Calculated properties

PBEsol+SOC run on CaGe2IrMn in I-4m2, no. 119, (100) surface plane, 4.0 Å film (remark: doubtful: it includes the strain energy of another functional's geometry) finished: surface energy = 1.39 J/m²
HSE06 run on TiNi4Cu in F-43m, neutral Cu-on-Ni antisite, 24-atom cell, from the pure elements (remark: doubtful: it includes the strain energy of another functional's geometry) finished: formation energy = 0.33 eV
HSE06 run on Pb3SSeTe in C2/m, (100) surface, 13.0 Å film finished: calculated smallest direct gap = 1.246 eV
HSE06 run on CoPt2Al4 in R-3m, (0001) surface, 6.8 Å film finished: calculated band gap = 0.00 eV
EV93 run on MgO4Zn3 in P2_1/m, no. 11, (010) surface plane, 6.0 Å film finished: ionization energy = 4.38 eV
HSE06 run on Ba4Ge8In2PbPt4Sn in I4mm, no. 107 finished: density of states within about 0.4 eV of the Fermi level = 0.295 states/eV per atom, energy of mixing from Ba2Pt2InSnGe4 and Ba2Pt2InPbGe4 in the P4mm structure = 0.220 meV/atom
PET-MAD-S 1.6 (machine-learned potential) run on Ca3Zn in Pnma finished: bulk modulus = 21 GPa
r2SCAN run on Cu3Zr in C2/m, no. 12 finished: density of states within about 0.4 eV of the Fermi level = 0.828 states/eV per atom
LDA run on Cd2SeTe in Pmn2_1, no. 31, (100) surface plane, 8.9 Å film finished: calculated band gap = 1.26 eV
r2SCAN run on Au2MgSn in P4/mmm, no. 123, neutral antisite magnesium on the tin sublattice (Mg(Sn)), 32-atom cell finished: mean outward shift of the defect site's first shell of neighbours = -0.103 Å, largest shift of a host atom = 0.141 Å
MACE-MPA-0 (machine-learned potential) run on CuAg5ZnO8 in Immm finished: transverse speed of sound in a polycrystal = 1.733 km/s, elastic Debye temperature = 234.8 K
PBEsol run on Co2Pt in C2/m, no. 12, (100) surface plane, 11.6 Å film finished: density of states within about 0.2 eV of the Fermi level = 1.153 states/eV per atom, spin polarisation near the Fermi level = -68.02 %, largest spin moment on one atom = 2.006 μB
WC run on Li2SiZn in P-3m1, no. 164, aluminum on the zinc site (Al(Zn)), 1 in 18 (remark: doubtful: it includes the strain energy of another functional's geometry) finished: substitution energy = 0.31 eV
PBEsol+SOC run on beta-NaFeO2-type MgN2Si, iridium on the magnesium site (Ir(Mg)), 1 in 8 finished: calculated gap between filled and empty levels = 0.368 eV
HSE06 run on CaGe2LaPd4 in P-6m2, no. 187, (11-20) surface plane, 10.9 Å film finished: calculated band gap = 0.00 eV
HISS run on FLa2NSe in C2/m, no. 12, (110) surface plane, 7.6 Å film (remark: doubtful: the cells may differ in a second way, such as a distortion that only some of them made, so their differences needn't come from the stated change) finished: calculated smallest direct gap = 3.050 eV
AM05 run on BC2CsF8 in P2_1/m, no. 11, (010) surface plane, 3.8 Å film (remark: doubtful: it includes the strain energy of another functional's geometry) finished: surface energy = 0.09 J/m²
PBEsol+DMFT run on MgRhZn in I4/mmm finished: largest lasting moment of a d shell in the paramagnet = 0.035 μB, largest instantaneous moment of a d shell = 0.911 μB, mass enhancement of the quasiparticles = 1.047
N12 run on Cs3CoCl5 in I4/mcm, Br substituting for Cl (next to 1 Co), 1 in 20 finished: net spin moment of the cell = 12 μB, largest spin moment on one atom = 2.377 μB
HSE06 run on Y7CoI12 in R-3 finished: calculated widest gap near the Fermi level = 0.784 eV, calculated gap between filled and empty levels = 0.784 eV
PET-OMat-S (machine-learned potential) run on Al8Co3NiRu4 in I4/mmm, no. 139 finished: shear modulus (Hill average) = 112.8 GPa, Young's modulus (Hill average) = 281.1 GPa, highest zone-centre vibration of the computed cell = 434.6 cm⁻¹, energy of mixing from RuCoAl2 and RuNiAl2 in the P4/mmm structure = -7.003 meV/atom, Poisson's ratio (Hill average) = 0.246, longitudinal speed of sound in a polycrystal = 6.921 km/s
PBEsol run on CoFe2Mn2 in R3m, no. 160, (11-20) surface plane, 4.8 Å film (remark: doubtful) finished: surface energy = 3.11 J/m²
HSE06 run on Y3CuO6 in P-1, (110) surface, 11.5 Å film finished: mean distance to the nearest neighbour = 2.017 Å, distance between the film's outermost nuclei = 10.49 Å, shortest distance between two atoms = 1.824 Å
r²SCAN+D3(BJ) run on MgPSe3, sulfur on the selenium site (S(Se)) in a sheet, 1 in 24 finished: ionization energy = 6.27 eV